Simulation summary

When the (001) surface of KNa3Pt4As4S8 in P1 (against: InP) is calculated with band alignment in G0W0 (on r²SCAN's bands) (remark: from the mean of two faces 0.4 eV apart), the ionisation energy by G0W0 is 5.52 eV, the electron affinity by G0W0 is 2.78 eV, the barrier for electrons from InP by G0W0 is 1.76 eV, the barrier for holes from InP by G0W0 is -0.47 eV and the limiting barrier from InP by G0W0 is -0.47 eV.